Simulation summary

HSE06 run on Ga4PBiSb2 (space group P-42m) (remark: doubtful: it includes the strain energy of another functional's geometry) finished: energy of formation = -0.2 eV/atom
mBEEF run on Cu2SbTe3 (space group Cc), (010) surface, 22.0 Å film (remark: doubtful: it includes the strain energy of another functional's geometry) finished: surface energy = 0.1 J/m2
PBEsol run on La3ZnN (space group R-3c), (11-20) surface, 14.1 Å film finished: density of states within about 0.2 eV of the Fermi level = 0.864 states/eV per atom
LAK run on 3R-gallium(II) selenide, point defect Re_Ga (site 2 of 2), 12.5% Re substitution (remark: doubtful: the moment doesn't fit the electron count, so bands are partly filled on this k-mesh) finished: net spin moment of the cell = 1.658 μB, largest spin moment on one atom = 1.381 μB
rVV10 run on TaV2SnS8 (space group P2/m), point defect Al_V (site 2 of 2), substitution level 1/4 finished: substitution energy = 0.0 eV
r²SCAN+SOC run on SrPd4Bi2 (space group P42/mnm) (remark: doubtful: it includes the strain energy of another functional's geometry) finished: energy of formation = -0.4 eV/atom
LDA run on LiNbO3-type ZnSnO3 (space group R3c), Au substituting for Sn, 1 in 8 finished: net spin moment of the cell = 0.998 μB, largest spin moment on one atom = 0.392 μB
HSE06 run on ordered Mg0.25Hg0.75Se (space group P-43m), point defect Bi_Se, substitution level 1/16 finished: computed widest gap near the Fermi level = 0.318 eV, computed gap between filled and empty levels = 0.000 eV
optB86b-vdW run on ZrTeS4 (space group P2/m), sheet, 2 monolayers finished: electron affinity = 4.9 eV
r2SCAN run on Pt2AgZn2(101) (space group P4/mbm), 10.5 Å thick layer finished: surface energy = 1.6 J/m2
MS2 run on FeAl3 (iron trialuminide) (space group P42/mnm), point defect Ru_Fe, substitution level 1/8 finished: substitution energy = -0.7 eV
HSE06 run on Hf2Co3Ge, (10-10) film, about 9 Å thick (on the ordered crystal's own axes), with Ni for the outermost Co finished: computed band gap = 0.0 eV
PBEsol run on ordered RuAl1.5Ga0.5 (space group C2) finished: volume = 14 Å³/atom
PBEsol run on HfTi2VO8 (space group Cm), N substituting for O (site 2 of 8), 1 in 32 finished: net spin moment of the cell = 3 μB, largest spin moment on one atom = 0.578 μB
r2SCAN run on SnO (stannous oxide) (space group P212121), (010) surface, 5.4 Å thick layer finished: ionization energy = 5.5 eV; vs experimental value: SnO (P4/nmm): ionisation energy = 4.65 eV (film, p-type, measured in air, photoelectron spectroscopy in air)
r²SCAN+rVV10 run on PtNiAl2 (space group I-4m2) finished: density of states within about 0.4 eV of the Fermi level = 0.251 states/eV per atom
vdW-DF2 run on Y3ScIr4(110) (space group P4/mmm), 11.6 Å thick layer (remark: doubtful: it includes the strain energy of another functional's geometry) finished: surface energy = 1.2 J/m2
SOGGA run on Pd7SnSb2 (space group Fmmm), Ge substituting for Sb, 1 in 6 (remark: doubtful: it includes the strain energy of another functional's geometry) finished: substitution energy = -0.2 eV
MACE-MPA-0 (machine-learned potential) run on Ta4WC5 (space group I4/mmm) finished: energy of formation = -0.5 eV/atom
rVV10 run on TiMo3S7Te (space group P3m1), point defect Ta_Mo (site 3 of 3), substitution level 1/9 finished: lattice constant a = 3.281 Å, lattice constant c = 25.34 Å, mean distance from the doped site to its 6 nearest neighbours = 2.477 Å, change in volume per atom = 0.508 %
HISS run on ZnAs2 (zinc diarsenide) (space group P43212), (100) surface, 8.0 Å thick layer finished: computed band gap = 0.9 eV; vs experimental value: bulk ZnAs2 (P21/c): band gap = 0.92 eV
PET-MAD-S 1.6 (machine-learned potential) run on Au4LiPd2 (space group Immm) finished: bulk modulus = 118 GPa
r²SCAN+SOC run on Mg4La2PtAg(010) (space group Amm2), 8.8 Å thick layer finished: density of states within about 0.2 eV of the Fermi level = 0.678 states/eV per atom
PET-OMat-S (machine-learned potential) run on Mg3VRh4 (space group R-3m) finished: lowest optical phonon at the zone centre (negative if imaginary) = 115.5 cm⁻¹